| Compound | Symmetry | Case | Theory | Remark | Result |
|---|---|---|---|---|---|
| amorphous Al2O3/amorphous InGa3Zn2O8 heterostructure | - | O atom (bonded to 3 Al at 1.77 to 2.01 Å; 4.1 Å from the defect's centre; 4.1 Å into the amorphous Al2O3 from the interface) at an O vacancy (charge +2; 5.2 Å into the amorphous Al2O3 from the interface) in a stack | PBEsol ΔSCF on HSE06 geometries | atoms' shifts narrowly missed their lab check; one small model of the interface; includes this model's interface dipole | EB − ⟨EB⟩ for O 1s (average taken inside the amorphous InGa3Zn2O8 without the defect) 0.62 eV; initial-state contribution to the O 1s core-level shift relative to the mean line position inside defect-free amorphous InGa3Zn2O8 -0.23 eV; core-hole relaxation contribution to the O 1s chemical shift vs. the defect-free a-InGa3Zn2O8 interior average 0.85 eV |
| amorphous InGaZnO_x (In/Ga/Zn molar ratio 3/2/1) | - | O atom (neighbours Ga at 1.83 Å (which has 4 O), In at 2.07 Å (5 O), In at 2.17 Å (6 O)), pristine structure from quench run 1 | r2SCAN ΔSCF | not checked against measurements; a learned potential made the glass | O 1s chemical shift in binding energy, referenced to the average of all O sites in the defect-free film 0.24 eV |
| a-SiO2 (4.1 Si-CH3/nm²) | - | O atom (in O2; bonded to O, and to Si of the surface) of reacted O2 (turned into CH3O2 (with CH3 from the slab, on Si)), coverage 0.69 × 10¹⁴ cm⁻² | PBEsol ΔSCF on r2SCAN+rVV10 geometries | not checked against measurements; one small patch, and a learned potential made the glass; other products may be lower | O 1s BE shift from O with 2 bonded H neighbors in H2O vapor -1.58 eV |
| La-doped HfO2/SiO2 bilayer on the Si(001) substrate | - | O atom (bonded to 1 Si at 1.61 Å and 1 Hf at 1.96 Å with an angle of 133°; 1.3 Å into the amorphous SiO2 from the SiO2/HfO2 interface nearest the channel's lower face) in a stack | PBEsol ΔSCF on HSE06 geometries | atoms' shifts narrowly missed their lab check; one small model of the interface | O 1s BE shift (vs. mean line inside the a-SiO2 on top of the channel) -1.07 eV; initial-state (IS) core-level shift ΔEIS of O 1s, with the mean binding energy inside the amorphous SiO2 on the channel's top face taken as zero -0.55 eV; final-state contribution to the O 1s core-level shift relative to the mean line inside the amorphous SiO2 on the upper face of the channel -0.52 eV |
| (001)-oriented anatase TiO2 after surface hydroxylation (4.7 × 10¹⁴ terminal OH groups/cm²) | - | O atom (in C6H15O3Ti; bonded to C and Ti) of the adsorbed product of the step O-Ti(OiPr)3* + H2O → O-Ti(OH)(OiPr)2* + iPrOH (earlier: Ti(OiPr)4 binds at O-H and loses OiPr as iPrOH), coverage 0.78 × 10¹⁴ cm⁻² | HSE06 ΔSCF on r2SCAN+rVV10 geometries | not checked against measurements; the real surface's full reconstruction is left out; the product may have lower forms | core-level O 1s binding-energy shift (relative to O bonded to C and Ti in gaseous Ti(OiPr)4) 0.08 eV |
| m-HfO2(001) on a-SiO2 | - | O atom (bonded to 2 Hf at 1.91 to 1.99 Å with an angle of 158°; 2.6 Å from the defect's centre; 0.6 Å into the monoclinic HfO2 from the interface) at an O vacancy with added 2 H (charge -2; 1.2 Å into the monoclinic HfO2 from the interface) in a stack | PBEsol ΔSCF on HSE06 geometries | atoms' shifts narrowly missed their lab check; one small model of the interface | O 1s binding energy shift with respect to the same atom without the defect -0.87 eV; ΔEB^initial(O 1s) vs. the same atom without the defect -0.67 eV; core-hole screening contribution to the O 1s shift with respect to the same atom in the absence of the defect -0.20 eV |
| monoclinic gallia | - | native Ga interstitial neighboring a substitutional C impurity at the O site, charge +1, on the Ga site with 4 O at 1.84 to 1.87 Å and the O site with 3 Ga at 1.84 to 1.94 Å, atom: O with 4 Ga at 1.90 to 2.05 Å, 2.0 Å from the defect | PBEsol ΔSCF on r2SCAN geometries | such values missed their lab check | O 1s XPS chemical shift vs. the equivalent site in the defect-free crystal 0.81 eV; O 1s binding energy minus its site-averaged value in the defect-free lattice 0.59 eV |
| rutile stannic oxide | P42/mnm, No. 136 | oxygen divacancy, charge +2, atom: O with 3 Sn at 2.04 to 2.09 Å, 2.8 Å from the defect | HSE06 ΔSCF on r2SCAN geometries | such values missed their lab check | O 1s core-electron binding energy shift (ΔCEBE) relative to the pristine lattice 0.82 eV |